DFT results

BaClBr (space group P4/nmm)
functional: WC
computed smallest direct gap: 4.789 eV

strontium calcium bismuth oxide SrCaBi2O6 (space group R3), -1.5% biaxial strain in the (10-10) plane
functional: r²SCAN+D3(BJ)-ATM
computed smallest direct gap: 2.740 eV

Cd4HgSeTe4 (space group I-4m2)
functional: PBEsol
computed smallest direct gap: 0.200 eV

MgGeAs2 (space group I-42d), at 2 GPa
functional: rev-vdW-DF2
computed smallest direct gap: 0.625 eV

PbCd3Se2S2 (space group C2), +4.5% shear strain between [001] and [010]
functional: HSE06
computed smallest direct gap: 2.684 eV

antiperovskite Mg3NAs (space group Pm-3m), at 10 GPa
functional: PBEsol0
computed smallest direct gap: 2.987 eV

rubidium sodium magnesium oxide RbNaMgO2 (space group C2/c), -1.5% biaxial strain in the (001) plane
functional: evGW0@r²SCAN
computed smallest direct gap: 5.465 eV

cesium silver rhodium fluoride Cs2AgRhF6 (space group Fm-3m), on the lattice of Cs2KRhF6
functional: PBE0
computed smallest direct gap: 4.263 eV

NaLaHfO4 (space group P4/nmm), on the lattice of NaLaTiO4
functional: HSE06
computed smallest direct gap: 4.809 eV

YSH (space group P63/mmc), -1% biaxial strain in the (11-20) plane
functional: SCAN0
computed smallest direct gap: 3.842 eV
energy relative to the unstrained cell: 2.588 meV/atom
mean in-plane stress, positive in tension: -2.333 GPa

Au2ZnSiTe4 (space group I-4), on the lattice of Ag2ZnSiTe4
functional: HSE06
computed smallest direct gap: 0.512 eV

scandium indium gallium nitride ScIn3GaN5 (space group R3m), -2.25% biaxial strain in the (0001) plane, other dimensions held
functional: HSE06
computed smallest direct gap: 1.582 eV
energy relative to the unstrained cell: 17.34 meV/atom
mean in-plane stress, positive in tension: -8.960 GPa

Cs2SeSO5 (space group P1)
functional: r²SCAN+rVV10
computed smallest direct gap: 4.067 eV

InGaSc4N6 (space group Cm)
functional: HSE06
computed smallest direct gap: 2.634 eV

InGa2BP4 (space group R3m), +1% biaxial strain in the (0001) plane
functional: HSE06
computed smallest direct gap: 0.820 eV
energy relative to the unstrained cell: 2.226 meV/atom
mean in-plane stress, positive in tension: 1.812 GPa

Cd8S3SeTe4 (space group P3m1)
functional: HSE06
computed smallest direct gap: 0.926 eV

In3Ga2AsSb4 (space group R3m), on the lattice of In3Al2AsSb4
functional: HISS
computed smallest direct gap: 0.390 eV

ordered MoS1.75Se0.25 (space group Cm)
functional: HISS
computed smallest direct gap: 1.861 eV

sphalerite ZnTe, +1.5% shear strain between [001] and [110]
functional: LDA (VWN)
computed smallest direct gap: 0.945 eV
lab value: unstrained ZnTe (cubic, F-43m): band gap = 2.25 eV (300 K)

hafnium platinum sulfide HfPt3S8 (space group P-3m1)
functional: PBEsol
computed smallest direct gap: 0.942 eV

indium gallium aluminum phosphide In2Ga4AlP7 (space group Imm2), +2% uniaxial strain along [100], other dimensions held
functional: HSE06
computed smallest direct gap: 1.911 eV

trirutile MgBi2O6, +1% biaxial strain in the (001) plane, other dimensions held
functional: AM05
remark: doubtful: the k-points may have missed a band edge, or a crossing of bands
computed smallest direct gap: 0.511 eV
lab value: unstrained MgBi2O6 (P42/mnm): optical gap = 1.8 eV (diffuse reflectance)

wolframite-type InNbO4
functional: DD-RSH-CAM
computed smallest direct gap: 6.236 eV

wurtzite GaN, +1% biaxial strain in the (10-10) plane
functional: HSE06
computed smallest direct gap: 3.066 eV
energy relative to the unstrained cell: 2.921 meV/atom
mean in-plane stress, positive in tension: 3.990 GPa
lab value: unstrained GaN (wurtzite, P63mc): band gap = 3.45 eV (298 K)